First-principles data

| Compound | Symmetry | Case | Theory | Remark | Formation enthalpy [eV] |
|---|---|---|---|---|---|
| ordered AlAs₀.₅Sb₀.₅ | P3m1, No. 156 | neutral arsenic on the antimony site (site 3 of 3), 48-atom cell, chemical potentials of the pure elements | DFT (PBEsol) | - | -0.69 |
| Ge₇Si₅ | R3, No. 146 | neutral vacancy on the silicon sublattice (site 3 of 5), germanium-rich, 24 atoms/cell | r2SCAN meta-GGA | - | 3.19 |
| Ni₃IrTi₄Si₄ | Pm, No. 6 | neutral vacancy on the nickel sublattice (site 1 of 3), 24-atom cell, chemical potentials of the pure elements | DFT-LDA | doubtful: it includes the strain energy of another functional's geometry | 2.79 |
| ordered Sn₀.₅Si₀.₅O₂ | Cmmm, No. 65 | neutral interstitial lithium atom, 24-atom cell, chemical potentials of the pure elements | SevenNet-0 (machine-learned potential) | - | 0.01 |
| AlInNSb | R3m, No. 160 | neutral interstitial fluorine atom, 28-atom cell, chemical potentials of the pure elements | DFT (PBEsol) | doubtful: it includes the strain energy of another functional's geometry | -3.38 |
| ordered SnSe₀.₅S₁.₅ | - | neutral tin on the selenium site in a sheet, 36-atom cell, chemical potentials of the pure elements | DFT-LDA | doubtful: it includes the strain energy of another functional's geometry | 1.35 |
| PtTaS₂Se₂ | P3̄m1, No. 164 | neutral interstitial oxygen atom, 24-atom cell, chemical potentials of the pure elements | DFT (PBE) | doubtful: it includes the strain energy of another functional's geometry | 0.08 |
| ordered Sn₀.₇₅Ge₀.₂₅O₂ | Cmmm, No. 65 | neutral vacancy on the oxygen sublattice (site 1 of 3), 24-atom cell, chemical potentials of the pure elements | vdW-DF-C09 | doubtful: it includes the strain energy of another functional's geometry | 3.85 |
| ordered Si₀.₈₇₅Ge₀.₁₂₅ | P4̄3m, No. 215 | neutral vacancy on the germanium sublattice, silicon-rich, 32 atoms/cell | PET-MAD-S 1.6 (machine-learned potential) | - | 4.14 |
| D019 AlTi₃ | - | neutral vacancy on the aluminum sublattice, aluminum-rich, 24 atoms/cell | DFT (PBE) | doubtful: it includes the strain energy of another functional's geometry | 3.66 |
| WHfO₅ | Pmma, No. 51 | neutral vacancy on the hafnium sublattice, 28-atom cell, chemical potentials of the pure elements | vdW-DF2 | doubtful: it includes the strain energy of another functional's geometry | 15.13 |
| GaIn₂PAs₂ | P3m1, No. 156 | neutral vacancy on the phosphorus sublattice, 24-atom cell, chemical potentials of the pure elements | DFT (PBEsol) | - | 2.25 |
| InGa3S4 | P3m1 | neutral O interstitial, 32-atom cell, from the pure elements | r²SCAN+D3(BJ) | - | -2.49 |
| ordered Sn₀.₀₆₂₅Ge₀.₅₆₂₅Si₀.₃₇₅ | P3m1, No. 156 | neutral vacancy on the silicon sublattice (site 5 of 6), 48-atom cell, chemical potentials of the pure elements | rev-vdW-DF2 | doubtful: it includes the strain energy of another functional's geometry | 2.75 |
| MoNbSe₄ | P6̄m2, No. 187 | neutral native niobium interstitial, 24-atom cell, chemical potentials of the pure elements | r²SCAN+D3(BJ) | - | 0.66 |
| Ga₄TeSe₂S | P3m1, No. 156 | neutral native sulfur interstitial, 32-atom cell, chemical potentials of the pure elements | r²SCAN+D3(BJ) | doubtful | 0.86 |
| AlInScN₃ | P3m1, No. 156 | neutral aluminum on the indium site, 24-atom cell, chemical potentials of the pure elements | DFT (PBE) | - | -2.53 |
| Pb6Zn2S3Se5 | Pm | neutral Se-on-S antisite (next to 3 Zn), 32-atom cell, from the pure elements | DFT (PBEsol) | - | -0.03 |
| InAlSb2 | I-42d | neutral In-on-Sb antisite, 32-atom cell, from the pure elements | PBE+D3(BJ) | doubtful | 1.46 |
| AlIn₃Sc₂N₆ | Pm, No. 6 | neutral vacancy on the nitrogen sublattice (next to 2 Al, 3 In and 1 Sc), 24-atom cell, chemical potentials of the pure elements | SevenNet-l3i5 (machine-learned potential) | - | 1.72 |
| rhombohedral FeBiO₃ | - | neutral iron on the bismuth site, 30-atom cell, chemical potentials of the pure elements | DFT (PBEsol) | - | 1.33 |
| TiTa₃C₄ | Pm3̄m, No. 221 | neutral vacancy on the carbon sublattice (next to 6 Ta), 32-atom cell, chemical potentials of the pure elements | DFT (PBE) | - | 0.48 |
| CdHgSeTe | P3m1 | neutral Hg-on-Se antisite, 36-atom cell, from the pure elements | PET-OMat-S+D3(BJ) (machine-learned potential) | - | 2.48 |
| ordered Mo₀.₅W₀.₅Se₂ | P6̄m2, No. 187 | neutral interstitial hydrogen atom, 24-atom cell, chemical potentials of the pure elements | PET-OMat-S+D3(BJ) (machine-learned potential) | - | 0.39 |
| TiHfN | Cmmm, No. 65 | neutral native nitrogen interstitial, 24-atom cell, chemical potentials of the pure elements | WC | doubtful: it includes the strain energy of another functional's geometry | -3.72 |
| ordered W₀.₄Mo₀.₆C | P6̄m2, No. 187 | neutral vacancy on the carbon sublattice (site 1 of 3), 40-atom cell, chemical potentials of the pure elements | PET-OMat-S (machine-learned potential) | - | 2.46 |
| defect chalcopyrite Ga₂ZnTe₄ | - | neutral vacancy on the gallium sublattice (site 1 of 2), 35-atom cell, chemical potentials of the pure elements | PET-OMat-S (machine-learned potential) | - | 2.58 |
| HfZr2SiO8 | I-4 | neutral O vacancy (3-fold site), 24-atom cell, from the pure elements | SevenNet-l3i5 (machine-learned potential) | - | 6.33 |
| rock-salt NbC | Fm-3m | neutral Nb vacancy, 32-atom cell, Nb-rich | SevenNet-0 (machine-learned potential) | - | 3.65 |
| GeAsSe | - | neutral vacancy on the arsenic sublattice in a sheet, 24-atom cell, chemical potentials of the pure elements | PBE+D3(BJ) | doubtful: it includes the strain energy of another functional's geometry | 1.48 |
| TaW2C3 | P-6m2 | neutral Ta-on-W antisite, 24-atom cell, from the pure elements | r2SCAN meta-GGA | - | 0.01 |
| GeSiN₂O | Cm, No. 8 | neutral vacancy on the nitrogen sublattice (next to 2 Ge and 1 Si), 30-atom cell, chemical potentials of the pure elements | r2SCAN meta-GGA | doubtful: it includes the strain energy of another functional's geometry | 3.92 |